Formula  Case  Theory  Remark  Result
NiSi(010)/Si(001), H interstitial at the interface  1.69×10¹⁴ cm⁻²  hybrid DFT (HSE06)  another sort of site lies lower; this method puts another site lower; an idealized interface; the same calculation in r2SCAN failed its lab check  energy change on moving the impurity from bulk silicon to the interface -1.29 eV; energy of segregation to the interface from within NiSi -0.54 eV; partitioning energy (bulk NiSi minus bulk Si) -0.75 eV; ΔSBH for electrons (doped − undoped) -0.15 eV
In in place of Ge at the interface of GeO2 on Ge(001)  1.55×10¹⁴ per cm²  DFT (r2SCAN)  a nearly equal site gives another shift; a lone dopant may differ; an idealized interface; this method failed its lab check  energy change on moving the impurity from bulk germanium to the interface -0.17 eV
O interstitial at the interface between Ge and the Si(110) substrate  0.8×10¹⁴ cm⁻²  DFT (r2SCAN)  -  energy change on moving the impurity from bulk silicon to the interface -0.04 eV; energy change on moving the impurity from bulk germanium to the interface -1.58 eV; impurity-induced band-offset change (Ge minus Si) 0.00 eV
substitutional N on Ge or Si sites at the Si/Si₀.₇₅Ge₀.₂₅(001) heterointerface  0.83×10¹⁴ cm⁻²  DFT (r2SCAN)  another sort of site lies lower; the alloy is an ordered stand-in; a nearly equal site gives another shift  energy of segregation to the interface from within Si₀.₇₅Ge₀.₂₅ 0.02 eV; energy change on moving the impurity from bulk silicon to the interface -0.12 eV; band offset shift (Si − Si₀.₇₅Ge₀.₂₅) -0.01 eV
interfacial indium impurity on silicon lattice sites, MoSi₂(110) on Si(111)  1.95×10¹⁴ cm⁻²  hybrid DFT (HSE06)  the contact is strongly strained; an idealized interface; the same calculation in r2SCAN failed its lab check  energy change on moving the impurity from bulk silicon to the interface -1.47 eV; energy of segregation to the interface from within MoSi₂ -2.56 eV; partitioning energy (bulk MoSi₂ minus bulk Si) 1.08 eV
substitutional B on the Ge or Si site at the SiO₂/Si₀.₅Ge₀.₅(001) heterointerface  0.81×10¹⁴ cm⁻²  DFT (r2SCAN)  an idealized interface; this method failed its lab check  energy of segregation to the interface from within Si₀.₅Ge₀.₅ -0.35 eV
S in place of Si at the interface of MoSi2(001) on Si(110)  1.59×10¹⁴ per cm²  DFT (r2SCAN)  the contact is strongly strained; the reference site may not be converged; an idealized interface; this method failed its lab check  energy change on moving the impurity from bulk silicon to the interface -1.96 eV; energy of segregation to the interface from within MoSi₂ -1.67 eV; partitioning energy (bulk MoSi₂ minus bulk Si) -0.28 eV
interfacial bismuth impurity on silicon lattice sites, NiSi(101) on Si(111)  1.95×10¹⁴ cm⁻²  DFT (r2SCAN)  an idealized interface; this method failed its lab check  energy change on moving the impurity from bulk silicon to the interface -1.02 eV; energy of segregation to the interface from within NiSi -1.85 eV; partitioning energy (bulk NiSi minus bulk Si) 0.83 eV; ΔSBH for electrons (doped − undoped) -0.01 eV
Ru dopant on the interfacial Ni site of the NiSi(100)/Si(111) contact  1.3×10¹⁴ cm⁻²  DFT (r2SCAN)  the contact is strongly strained; an idealized interface; this method failed its lab check  energy of segregation to the interface from within NiSi -0.42 eV
H_i at the SiO₂/Si₀.₅Ge₀.₅(001) heterointerface  1.62×10¹⁴ cm⁻²  hybrid DFT (HSE06)  another sort of site lies lower; a nearly equal site gives another shift; an idealized interface; this method failed its lab check  energy of segregation to the interface from within Si₀.₅Ge₀.₅ -0.36 eV; electron potential energy step due to the dopant, SiO₂ side minus Si₀.₅Ge₀.₅ side -0.13 eV
P-for-Si substitution at the graded interface of SiO₂ with (001)-oriented Si  0.84×10¹⁴ cm⁻²  DFT (r2SCAN)  an idealized interface; this method failed its lab check  energy change on moving the impurity from bulk silicon to the interface -0.22 eV
Sn in place of Al, Ga or In at the interface of In0.5Al0.5P on In0.5Ga0.5P(001)  1.55×10¹⁴ per cm²  hybrid DFT (HSE06)  -  energy of segregation to the interface from within In₀.₅Ga₀.₅P 0.02 eV; energy of segregation to the interface from within In₀.₅Al₀.₅P 0.00 eV; impurity energy difference (In₀.₅Al₀.₅P bulk minus In₀.₅Ga₀.₅P bulk) 0.02 eV
interfacial gallium impurity on germanium lattice sites, NiGe(212) on Ge(001)  1.55×10¹⁴ cm⁻²  hybrid DFT (HSE06)  the contact is strongly strained; an idealized interface; the same calculation in r2SCAN failed its lab check  energy change on moving the impurity from bulk germanium to the interface -0.71 eV; energy of segregation to the interface from within NiGe -0.15 eV; partitioning energy (bulk NiGe minus bulk Ge) -0.56 eV
Ga in place of Si at the interface of CoSi2(111) on Si(111), type A  1.95×10¹⁴ per cm²  DFT (r2SCAN)  the contact is strongly strained; an idealized interface; this method failed its lab check  energy change on moving the impurity from bulk silicon to the interface -0.72 eV; energy of segregation to the interface from within CoSi₂ -0.64 eV; partitioning energy (bulk CoSi₂ minus bulk Si) -0.08 eV
Ti₅Si₃(0001)/Si(111), H interstitial at the interface  1.95×10¹⁴ cm⁻²  hybrid DFT (HSE06)  the contact is strongly strained; an idealized interface; the same calculation in r2SCAN failed its lab check  energy change on moving the impurity from bulk silicon to the interface -1.80 eV; energy of segregation to the interface from within Ti₅Si₃ 0.53 eV; partitioning energy (bulk Ti₅Si₃ minus bulk Si) -2.34 eV
interfacial As on Si lattice sites at the Al(001)/Si(001) contact  1.69×10¹⁴ cm⁻²  hybrid DFT (HSE06)  the contact is strongly strained; the reference site may not be converged; a lone dopant may differ; an idealized interface; the same calculation in r2SCAN failed its lab check  energy change on moving the impurity from bulk silicon to the interface -1.50 eV